HfZrTiS2Se4 (#8); r2SCAN+D3(BJ); ρ_calc 5.513 g/cm³; average distance from each atom to its closest neighbor 2.555 Å; lattice constant a 19.02 Å; unit cell dimension b 3.661 Å; cell parameter along the c axis 6.036 Å; β (conventional cell) 90.12 degrees
ordered SnS0.75Se0.25 (#123); r²SCAN; ρ_calc 5.371 g/cm³; average distance from each atom to its closest neighbor 2.899 Å; lattice constant a 4.137 Å; cell parameter along the c axis 11.74 Å; avg. NN distance at the Sn site (6 neighbors) 2.929 Å
Cd2Zn3Al (R-3m); r²SCAN; ρ_calc 7.048 g/cm³; average distance from each atom to its closest neighbor 2.716 Å; lattice constant a 5.007 Å; cell parameter along the c axis 14.58 Å; avg. NN distance at the Cd site (16 neighbors) 3.165 Å
Mg4Mn4Sn2SiGe (#44); r²SCAN; ρ_calc 4.729 g/cm³; average distance from each atom to its closest neighbor 2.668 Å; lattice constant a 5.844 Å; unit cell dimension b 5.920 Å; cell parameter along the c axis 13.30 Å; average distance d_avg from Si to the 4 nearest atoms 2.524 Å
HfMo2PtS8 (#12); GGA-PBEsol; ρ_calc 5.922 g/cm³; average distance from each atom to its closest neighbor 2.412 Å; lattice constant a 11.89 Å; unit cell dimension b 6.526 Å; cell parameter along the c axis 6.995 Å; β (conventional cell) 121.9 degrees
L12 CrNi3 (#221), +2% [001] uniaxial strain; r²SCAN; ρ_calc 8.578 g/cm³; average distance from each atom to its closest neighbor 2.477 Å; shortest Cr nearest-neighbour distance 2.477 Å; first-shell Cr bond distance (max.) 2.511 Å; mean ε_trans -0.712 %
Al4SeS3H4 (#1); r2SCAN+D3(BJ); ρ_calc 2.039 g/cm³; average distance from each atom to its closest neighbor 1.797 Å; lattice constant a 3.604 Å; unit cell dimension b 6.235 Å; average distance d_avg from Se to the 3 nearest atoms 2.418 Å; average distance d_avg from S to the 3 nearest atoms 2.314 Å
Mn5Ga (Cmmm); GGA-PBEsol; ρ_calc 8.581 g/cm³; average distance from each atom to its closest neighbor 2.384 Å; lattice constant a 3.818 Å; unit cell dimension b 9.147 Å; cell parameter along the c axis 3.817 Å; Mn-site bond distance averaged over the first neighbor shell 2.583 Å
Zr2WIn (#123); GGA-PBEsol; ρ_calc 10.04 g/cm³; average distance from each atom to its closest neighbor 2.916 Å; lattice constant a 3.443 Å; cell parameter along the c axis 6.715 Å; avg. NN distance at the W site (8 neighbors) 2.872 Å
Al4P2AsSb (P3m1); r²SCAN; ρ_calc 3.285 g/cm³; average distance from each atom to its closest neighbor 2.427 Å; lattice constant a 4.017 Å; cell parameter along the c axis 13.26 Å; avg. NN distance at the Al site (4 neighbors) 2.472 Å
BaSi (Pnma); r²SCAN; ρ_calc 4.389 g/cm³; average distance from each atom to its closest neighbor 2.955 Å; lattice constant a 9.405 Å; unit cell dimension b 4.135 Å; cell parameter along the c axis 6.437 Å; avg. NN distance at the Ba site (6 neighbors) 3.461 Å [measured: BaSi (Cmcm): density = 4.433 g/cm³ (X-ray)]
LaIrSn3 (#107); GGA-PBEsol; ρ_calc 9.250 g/cm³; average distance from each atom to its closest neighbor 2.737 Å; lattice constant a 4.758 Å; cell parameter along the c axis 10.90 Å; Sn-site bond distance averaged over the first neighbor shell 2.860 Å
BaLa2O2 (#139); r²SCAN; ρ_calc 4.256 g/cm³; average distance from each atom to its closest neighbor 2.748 Å; lattice constant a 4.191 Å; cell parameter along the c axis 19.86 Å; avg. NN distance at the La site (4 neighbors) 2.387 Å
Hf3Te (#221); r²SCAN; ρ_calc 12.93 g/cm³; average distance from each atom to its closest neighbor 3.111 Å; lattice constant a 4.400 Å; avg. NN distance at the Hf site (12 neighbors) 3.111 Å
Hg3Mg2Zn2Se7 (#1); HSE; ρ_calc 5.944 g/cm³; average distance from each atom to its closest neighbor 2.536 Å; lattice constant a 7.287 Å; unit cell dimension b 7.321 Å; cell parameter along the c axis 7.332 Å; average distance d_avg from Zn to the 4 nearest atoms 2.483 Å
Ti2CuAl3 (Cmmm); r²SCAN; ρ_calc 4.426 g/cm³; average distance from each atom to its closest neighbor 2.723 Å; lattice constant a 3.781 Å; unit cell dimension b 11.98 Å; cell parameter along the c axis 3.980 Å; avg. NN distance at the Cu site (12 neighbors) 2.754 Å
PdPtCl6 (#148); r²SCAN; ρ_calc 4.951 g/cm³; average distance from each atom to its closest neighbor 2.381 Å; lattice constant a 5.988 Å; cell parameter along the c axis 16.66 Å; avg. NN distance at the Cl site (2 neighbors) 2.414 Å
AlB3As4 (#160); r²SCAN; ρ_calc 4.706 g/cm³; average distance from each atom to its closest neighbor 2.111 Å; lattice constant a 3.525 Å; cell parameter along the c axis 35.32 Å; As-site bond distance averaged over the first neighbor shell 2.125 Å
Pb4Hg2Se2TeS3 (#5); GGA-PBEsol; ρ_calc 8.190 g/cm³; average distance from each atom to its closest neighbor 2.753 Å; lattice constant a 4.175 Å; unit cell dimension b 22.03 Å; cell parameter along the c axis 7.108 Å; β (conventional cell) 90.01 degrees
TiGe (#63); r²SCAN; ρ_calc 6.263 g/cm³; average distance from each atom to its closest neighbor 2.560 Å; lattice constant a 3.620 Å; unit cell dimension b 9.569 Å; cell parameter along the c axis 3.689 Å; avg. NN distance at the Ti site (7 neighbors) 2.682 Å [measured: TiGe (orthorhombic, Pmm2): density = 5.86 g/cm³]
Pb2TeBrCl (#12); r2SCAN+rVV10; ρ_calc 6.525 g/cm³; average distance from each atom to its closest neighbor 3.007 Å; lattice constant a 19.36 Å; unit cell dimension b 4.495 Å; cell parameter along the c axis 7.769 Å; β (conventional cell) 98.36 degrees
PdGe (#129); r²SCAN; ρ_calc 9.450 g/cm³; average distance from each atom to its closest neighbor 2.535 Å; lattice constant a 3.510 Å; cell parameter along the c axis 5.108 Å; avg. NN distance at the Pd site (10 neighbors) 2.758 Å
NbVB2 (Pmc21); r²SCAN; ρ_calc 6.675 g/cm³; average distance from each atom to its closest neighbor 2.065 Å; lattice constant a 3.071 Å; unit cell dimension b 4.526 Å; cell parameter along the c axis 5.923 Å; avg. NN distance at the V site (7 neighbors) 2.336 Å
MgBeGe2As2P2 (#5); GGA-PBEsol; ρ_calc 3.910 g/cm³; average distance from each atom to its closest neighbor 2.292 Å; lattice constant a 7.732 Å; unit cell dimension b 10.94 Å; cell parameter along the c axis 5.467 Å; β (conventional cell) 134.2 degrees
Ag4In3GaO8 (#164); r²SCAN; ρ_calc 7.195 g/cm³; average distance from each atom to its closest neighbor 2.097 Å; lattice constant a 3.206 Å; cell parameter along the c axis 25.24 Å; avg. NN distance at the Ag site (2 neighbors) 2.088 Å
Sr2ZnNBi (#11); r²SCAN; ρ_calc 5.948 g/cm³; average distance from each atom to its closest neighbor 2.335 Å; lattice constant a 7.183 Å; unit cell dimension b 4.252 Å; cell parameter along the c axis 8.955 Å; β (conventional cell) 108.8 degrees
V3In (#223); GGA-PBEsol; ρ_calc 7.534 g/cm³; average distance from each atom to its closest neighbor 2.525 Å; lattice constant a 4.905 Å; avg. NN distance at the In site (12 neighbors) 2.742 Å
Zr2MgIn (#47); r²SCAN; ρ_calc 6.081 g/cm³; average distance from each atom to its closest neighbor 3.121 Å; lattice constant a 3.227 Å; unit cell dimension b 4.344 Å; cell parameter along the c axis 6.264 Å; avg. NN distance at the Mg site (12 neighbors) 3.147 Å
CsAgCdO2 (#12); r²SCAN; ρ_calc 5.974 g/cm³; average distance from each atom to its closest neighbor 2.329 Å; lattice constant a 15.13 Å; unit cell dimension b 3.705 Å; cell parameter along the c axis 8.021 Å; β (conventional cell) 107.7 degrees
Hg2SiGeP4 (#82); r²SCAN; ρ_calc 5.969 g/cm³; average distance from each atom to its closest neighbor 2.343 Å; lattice constant a 5.692 Å; cell parameter along the c axis 10.75 Å; avg. NN distance at the Si site (4 neighbors) 2.260 Å
LaYAl2In2 (#164); GGA-PBEsol; ρ_calc 5.954 g/cm³; average distance from each atom to its closest neighbor 2.911 Å; lattice constant a 4.720 Å; cell parameter along the c axis 7.393 Å; avg. NN distance at the Al site (3 neighbors) 2.725 Å
CdHgZn2TeSe3 (#8); HSE; ρ_calc 6.103 g/cm³; average distance from each atom to its closest neighbor 2.557 Å; lattice constant a 8.471 Å; unit cell dimension b 8.531 Å; cell parameter along the c axis 6.087 Å; β (conventional cell) 90.02 degrees